Compound & Symmetry & Case & Theory & Remark & Result \\
\hline
hydrolytic Si–O cleavage facilitated by aqueous H$_2$PO$_4$⁻ in a SiF$_3$-OSi(OH)$_3$ cluster representing SiO$_2$ & - & explicit solvation by 3 further H2O, 1 mol dm⁻³ etchant, by an associative mechanism & LC-ωPBE-D3(BJ)/SMD//B3LYP-D4 & this method missed its lab check; in ωB97M-V/SMD it lies below a neighboring minimum, so is no barrier from that side & ΔG of TS2 vs. separated reactants (H transfer, 25 °C) -17.9 kJ mol⁻¹; ΔG(TS3, H transfer) vs. separated reactants at 25 °C 10.0 kJ mol⁻¹ \\
surface reaction SiH$_4$(ads) + Cl(ads) → SiH$_3$(ads) + HCl(ads) on Si-terminated IrSi(011) (lattice parameters b < a < c) & - & - & RPBE//rev-vdW-DF2 & - & E$_a$ relative to separately adsorbed reactants 1.39 eV \\
the gas-phase dissociative electron attachment e⁻ + GeHEt2 → GeEt2⁻ + H & - & - & B2GP-PLYP-D3(BJ)//ωB97X-D3(BJ) & not checked against measurements & thermodynamic energy threshold E$_{thr}$ at 0 K 1.69 eV \\
amorphous In2O3 & - & In atom (bonded to 6 O; 3.82 Å from the defect) at interstitial H (charge -1; as a hydroxyl; nearest metals In at 2.4 Å, In at 2.5 Å, In at 2.6 Å, In at 2.8 Å and In at 3.1 Å) & r²SCAN & not checked against measurements; a learned potential made the glass; the structure isn't a minimum in HSE06; metals trap two of the electrons, and in HSE06 such forms are almost never as stable as charge +1; includes a lasting rearrangement of the glass; without the cell's charged background, about 0.2 eV higher per unit of positive charge; with the core hole its sign may differ & initial-state In 1s binding energy relative to the average for indium in the defect-free film -0.13 eV; initial-state ΔBE(In 1s) vs. the same atom without the defect 0.25 eV \\
amorphous 2:1:1 indium-gallium-zinc oxide & - & O atom (bonded to 1 In and 2 Ga; 2.89 Å from the defect) at an O vacancy (charge +2; the missing O was bonded to 3 In and 1 Zn; nearest metals In at 2.2 Å, In at 2.2 Å, In at 2.4 Å, Zn at 2.9 Å and In at 3.6 Å) & LAK on r2SCAN geometries & such values missed their lab check; a learned potential made the glass; includes a lasting rearrangement of the glass & electric quadrupole coupling constant C_Q of the O-17 nucleus 4.37 MHz \\
hydrogenated amorphous SiCN with 39 atomic percent hydrogen (simulated as Si$_{36}$N$_{22}$C$_{28}$H$_{54}$) & - & one H2O molecule, at the transition state in the bottleneck of one cell, centered 2 Å from the nearest atom of the unperturbed glass, shortest contact H···H 1.92 Å & r2SCAN+rVV10 & the glass is a bond-switching model; for the intact gas, which may also react with the glass & harmonic wavenumber ν̃ of the 7th highest guest mode in a rigid glass matrix 170 cm-1; harmonic wavenumber ν̃ of the 8th highest guest mode in a rigid glass matrix 130 cm-1 \\
lone copper adatom at a close-packed step on Cu(100) whose edge has bismuth in every second site & - & - & RPBE & the same calculation in r2SCAN+rVV10 missed its lab check on metal adatoms; the adatom is metastable, as it's lower once it enters or rearranges the surface; the added element's arrangement is assumed & atomic adsorption energy at the ascending step edge, relative to the free atom (negative if bound) -2.739 eV \\
amorphous InGaO_x (In/Ga = 2/1) & - & H atom (neighbours In at 2.12 Å (which has 6 O); nearest O at 1.87 and 2.76 Å) with the most spin in its sphere at interstitial H (charge 0; as H on metal; nearest metals In at 2.1 Å, Ga at 2.7 Å, In at 2.8 Å, In at 3.2 Å and Ga at 3.2 Å) & HSE06 on r2SCAN geometries & a learned potential made the glass; the structure isn't a minimum in HSE06; this form is never the stable one in HSE06 & s-orbital spin population in the atom's PAW sphere 0.259 electrons \\
gaseous Mo(OSiH2OSiH2OH)(OH)F4 & - & - & ωB97X-D3(BJ) & - & μ$_{tot}$ 4.66 D \\
aqueous conversion of [Co(C7H6N2)(H2O)5]²⁺ (octahedral, quartet, ligand bound by 1 ring N, protonated at ring N) to [Co(C7H6N2)(H2O)4]²⁺ (trigonal bipyramidal, quartet, ligand bound by 1 ring N, protonated at ring N) & - & balanced by liquid water; ligand, in any protonation state: benzimidazole & ωB97M-V/SMD//B3LYP-D4 with no outer waters & not checked against measurements & standard ΔG at 25 °C 19.3 kJ mol⁻¹ \\
gas-phase reaction Ir(MeCp)(cod) → Ir(cod) + MeCp & - & cod: 1,5-cyclooctadiene & a collision-limit estimate on CCSD(T)//PBE0-D3(BJ) & not checked against measurements & log₁₀ of the upper-bound high-pressure-limit rate coefficient in s⁻¹ at 200 °C -32.0; log₁₀ of the upper-bound high-pressure-limit rate coefficient in s⁻¹ at 300 °C -22.7; log₁₀ of the upper-bound high-pressure-limit rate coefficient in s⁻¹ at 400 °C -16.2 \\
bare tungsten(110) & - & MoOF4 adsorbed on a full inhibitor layer of acetic acid (bound by AcOH → C2H3O2* + ½ H2; 7.4 per nm²), supercell area of 1.48 nm² & transition-state theory on rev-vdW-DF2//r2SCAN+rVV10 & not checked against measurements; each molecule is taken to wait as the bound ion; the adsorbed precursor is ionized, so this holds only at about one per cell; with estimated vibrations & k$_B$ T² d ln k$_{des}$/dT for molecular desorption at 400 °C 1.09 eV; log10[k$_{des}$,mol (s⁻¹)] at 250 °C 5.4; log10[k$_{des}$,mol (s⁻¹)] at 400 °C 7.8; log10[k$_{des}$,mol (s⁻¹)] at 550 °C 9.2 \\
monoclinic HfO$_2$ & P2$_1$/c & beryllium incorporated on the hafnium sublattice (Be$_{Hf}$), defect charge -2, off-center Be resembling an interstitial next to a vacancy, scattering by free carriers excluded, 1e20 defects per cm³, mean over crystal directions & HSE06 (partly with r2SCAN force constants) + T-matrix and Boltzmann transport & the same calculation in r2SCAN missed its lab check on dopants that give free carriers; the defect's scattering is probably a little low; the host's anharmonic force constants fit less well than usual & suppression of the phonon thermal conductivity at room temperature 24 %; additional thermal resistivity at room temperature 24 m K/kW \\
As$_2$BaCu$_2$ & I4/mmm & relaxed using the r2SCAN functional & r2SCAN + Boltzmann transport with a constant relaxation time & this method missed its lab check on Hall coefficients for a constant mean free path & weak-field ordinary Hall coefficient at 295 K with the magnetic field along the a axis 2.97 ×10⁻¹⁰ m³/C; low-field ordinary Hall coefficient R$_H$ at 295 K for B ∥ c 0.922 ×10⁻¹⁰ m³/C; directionally averaged low-field Hall coefficient R$_0$ at T = 295 K 2.29 ×10⁻¹⁰ m³/C \\
H$_2$O + Si(OH)$_3$(GeH$_3$) reaction yielding Si(OH)$_4$ + GeH$_4$ in water & - & purely implicit solvation in pure water, undissociated molecules at 1 M & ωB97M-V/C-PCM//B3LYP-D4 & checked against only a few measurements & free-energy change ΔG from reactants to products at 25 °C -115.7 kJ mol⁻¹ \\
amorphous 4:2:3 indium-gallium-zinc oxide & - & O atom (bonded to 2 In and 2 Zn at 1.94 to 2.23 Å), pristine, quenched model 5 & r2SCAN with semicore states & such values missed their lab check; a learned potential made the glass & electric quadrupole coupling constant C_Q of the O-17 nucleus -1.53 MHz \\